Simulation summary

Compound  Space group  System  Method  Remark  Result
HfZrO4  Pc  Y on Zr's site next to Y on Zr's site, polar orthorhombic phase, Hf and Zr in alternate (001) planes, charge -1, spin 1/2, about C1 symmetry, nucleus: O with 2 Hf at 2.10 to 2.17 Å, 1 O at 2.38 Å and 1 Y at 2.40 Å, with the most spin  DD-PBE0 on HSE06 geometries  this charge is never the stable one  isotropic ¹⁷O hyperfine constant A_iso -44.8 MHz; ¹⁷O dipolar hyperfine coupling T (A∥ = a_iso + 2T) -102 MHz; oxygen-17 quadrupole coupling constant (QCC) -11.2 MHz; spin density integrated over the atom's Voronoi cell 0.657 electrons
alpha-Al2O3  R-3c  Mg on Al's site next to interstitial Cu, charge +1, spin 1/2, about C1 symmetry, nucleus: O with 3 Al at 1.87 to 2.08 Å, 1 Cu at 1.94 Å and 1 Mg at 2.08 Å, 1.94 Å from the atom with the most spin  DD-PBE0 on HSE06 geometries  -  isotropic ¹⁷O hyperfine constant A_iso -35.4 MHz; ¹⁷O dipolar hyperfine coupling T (A∥ = a_iso + 2T) -13.8 MHz; spin density integrated over the atom's Voronoi cell 0.070 electrons